Calculated properties

optB86b-vdW predicts that a neutral V_{Sn} center in ordered ZnSn0.5Si0.5N2 (I-4, tetragonal) (40-atom cell) has a total spin moment ms of the cell of 4 μ_B and a largest atomic spin magnetic moment of 0.497 μ_B.